## the aqueous cleavage of the Si-Cl bond of Si(SiH3)3-Cl (a cluster model of silicon after a halogen's etch) by water (helped by F⁻), 3 further explicit waters, etchant at 1 mol/L, direct path with no adduct
ωB97M-V/C-PCM//B3LYP-D4 results
remark: this method missed its lab check; no saddle was found, so a constrained structure stands in for it
ΔG‡ relative to separated reactants (Si-O forming, Si-Cl breaking, H transfer, 25 °C): 36.0 kJ mol⁻¹